MACE-MPA-0 (machine-learned potential) predicts that antifluorite Rb₂S ((001) biaxial strain, ε_∥ = -3%, ε_⊥ = 0) has a strain energy per atom of 10.65 meV/atom and an average in-plane stress (tensile positive) of -1.524 GPa. DFT-LDA predicts that MgCd2Zn3O6 [P3m1] (+2% biaxial strain in the (0001) plane) has a strain energy per atom of 4.930 meV/atom and an average in-plane stress (tensile positive) of 3.174 GPa. PET-OMAD-S+D3(BJ) (machine-learned potential) gives RbMg2AsSe [I-4m2] (-1.5% biaxial strain in the (001) plane) a strain energy per atom of 3.405 meV/atom and an average in-plane stress (tensile positive) of -1.204 GPa. r2SCAN meta-GGA predicts that KLaSn2O6 [P4/mmm] (+0.8% biaxial strain in the (001) plane) has a strain energy per atom of 1.518 meV/atom and an average in-plane stress (tensile positive) of 2.617 GPa. PBEsol+D3 predicts that Ga2TeSe [R3m] (-2.25% biaxial strain in the (0001) plane) has a strain energy per atom of 8.620 meV/atom and an average in-plane stress (tensile positive) of -2.357 GPa. DFT (PBEsol) predicts that trigonal CdZnS₂ [P3m1, #156] (+2% strain applied along the [11-20] axis) (remark: doubtful: it includes the strain energy of another functional's geometry) has a strain energy per atom of 4.575 meV/atom. PET-MAD-S 1.6 (machine-learned potential) predicts that rhombohedral Cd₃Zn₂O₅ [R-3m, #166] (-1% strain applied along the [0001] axis) has a strain energy per atom of 0.645 meV/atom and an applied uniaxial stress (σ > 0 for tension) of -1.770 GPa. PET-OMAD-S (machine-learned potential) gives zinc blende InAs [F-43m, #216] (-2% strain applied along the [001] axis) a strain energy per atom of 1.571 meV/atom and an applied uniaxial stress (σ > 0 for tension) of -0.858 GPa. SevenNet-l3i5 (machine-learned potential) gives tetragonal Ti₄CoNiCu₂ [P4mm, #99] ((110)-plane biaxial strain: +1.2%) a strain energy per atom of 3.702 meV/atom and an average in-plane stress (tensile positive) of 3.444 GPa. MACE-MPA-0 (machine-learned potential) predicts that Nb₂CAs MAX phase [P6₃/mmc, #194] ((0001)-plane biaxial strain: -1.5%) has a strain energy per atom of 5.394 meV/atom and an average in-plane stress (tensile positive) of -3.937 GPa. PET-OMAD-S (machine-learned potential) predicts that orthorhombic WMoN₂ [Imm2, #44] (-2% strain applied along the [100] axis) has a strain energy per atom of 4.903 meV/atom and an applied uniaxial stress (σ > 0 for tension) of -8.105 GPa. MACE-MPA-0 (machine-learned potential) gives PbRuO4 [P-421m] (-1% biaxial strain in the (100) plane) a strain energy per atom of 1.315 meV/atom and an average in-plane stress (tensile positive) of -1.622 GPa. SevenNet-l3i5 (machine-learned potential) predicts that monoclinic Mg₅ZnO₆ [P2/m, #10] (under uniaxial strain of -3.6% in the [001] direction, other dimensions fixed) has a strain energy per atom of 11.50 meV/atom and an applied uniaxial stress (σ > 0 for tension) of -10.74 GPa. PET-OMAD-S (machine-learned potential) predicts that HfWO4 [P21] (+2.4% uniaxial strain along [100]) has a strain energy per atom of 3.610 meV/atom and an applied uniaxial stress (σ > 0 for tension) of 4.582 GPa. r2SCAN+D3(BJ) gives Bi3SbTe6 [Pm] (+2.4% uniaxial strain along [100]) a strain energy per atom of 3.137 meV/atom and an applied uniaxial stress (σ > 0 for tension) of 1.226 GPa. DFT (PBE) predicts that Al5InN6 [P31m] (+3% biaxial strain in the (0001) plane, other dimensions held) has a strain energy per atom of 27.08 meV/atom and an average in-plane stress (tensile positive) of 11.89 GPa. SevenNet-l3i5 (machine-learned potential) predicts that monoclinic NbTi₃O₈ [P2/m, #10] ((010)-plane biaxial strain: -1%) has a strain energy per atom of 2.264 meV/atom and an average in-plane stress (tensile positive) of -3.295 GPa. SevenNet-0+D3(BJ) (machine-learned potential) predicts that monoclinic CrF₂ [P2₁/c, #14] (+0.75% strain applied along the [100] axis) (remark: doubtful: it relaxed to a cell whose proportions differ from the given one's by over 8%) has a strain energy per atom of 0.037 meV/atom and an applied uniaxial stress (σ > 0 for tension) of 0.145 GPa. SevenNet-l3i5 (machine-learned potential) predicts that monoclinic Zr₄Nb₂CN₅ [Pm, #6] ((100)-plane biaxial strain: -1%) has a strain energy per atom of 3.167 meV/atom and an average in-plane stress (tensile positive) of -4.288 GPa. PBEsol+D3(BJ) predicts that zinc-blende GaP [F-43m] (-1% biaxial strain in the (001) plane) has a strain energy per atom of 1.858 meV/atom and an average in-plane stress (tensile positive) of -1.446 GPa. MEAM (force field) predicts that tetragonal Fe₂CoNi [P4/mmm, #123] ((100)-plane biaxial strain: +1%) has a strain energy per atom of 0.533 meV/atom and an average in-plane stress (tensile positive) of 0.769 GPa. DFT (PBE) predicts that Ga5AlN6 [P3m1] (-3.6% biaxial strain in the (10-10) plane) has a strain energy per atom of 36.10 meV/atom and an average in-plane stress (tensile positive) of -14.33 GPa. DFT (PBEsol) gives trigonal CdZnSSe [P3m1, #156] ((0001)-plane biaxial strain: -0.5%) a strain energy per atom of 0.369 meV/atom and an average in-plane stress (tensile positive) of -0.498 GPa. SevenNet-l3i5 (machine-learned potential) predicts that monoclinic Si₅GeN₈ [Pm, #6] ((100)-plane biaxial strain: -2.4%) has a strain energy per atom of 17.09 meV/atom and an average in-plane stress (tensile positive) of -10.64 GPa. PBE+D3 predicts that orthorhombic SnGeO₄ [Cmmm, #65] (under uniaxial strain of +2.4% in the [010] direction, other dimensions fixed) has a strain energy per atom of 7.154 meV/atom and an applied uniaxial stress (σ > 0 for tension) of 8.186 GPa. r2SCAN+D3(BJ) gives monoclinic Cd₂SnZnO₄ [Pm, #6] ((001) biaxial strain, ε_∥ = +2.4%, ε_⊥ = 0) (remark: doubtful) a strain energy per atom of 11.58 meV/atom. PET-OMat-S+D3(BJ) (machine-learned potential) gives a sheet of Bi2Te3 (+1% uniaxial strain along a shortest lattice vector) a strain energy per atom of 0.473 meV/atom and a σ_2D (uniaxial, tensile positive) of 0.442 N/m. SevenNet-l3i5+D3(BJ) (machine-learned potential) predicts that BiSb3Te6 [R3m] (-1% uniaxial strain along [1-100]) has a strain energy per atom of 0.325 meV/atom and an applied uniaxial stress (σ > 0 for tension) of -0.324 GPa. DFT (PBEsol) predicts that rhombohedral CdZnSn₂O₆ [R3, #146] ((0001)-plane biaxial strain: -0.5%) has a strain energy per atom of 0.716 meV/atom and an average in-plane stress (tensile positive) of -1.663 GPa. PBE+D3(BJ) predicts that orthorhombic Bi₂Se₃ [Pnma, #62] ((010)-plane biaxial strain: -0.8%) has a strain energy per atom of 0.711 meV/atom and an average in-plane stress (tensile positive) of -0.516 GPa. MACE-MPA-0+D3(BJ) (machine-learned potential) gives triclinic Cd₃Br₄Cl₂ [P-1, #2] ((100)-plane biaxial strain: -3.6%) a strain energy per atom of 13.97 meV/atom and an average in-plane stress (tensile positive) of -2.406 GPa. SevenNet-0+D3(BJ) (machine-learned potential) predicts that trigonal Al₃As₂Sb [P3m1, #156] ((0001)-plane biaxial strain: -0.5%) has a strain energy per atom of 0.440 meV/atom and an average in-plane stress (tensile positive) of -0.579 GPa.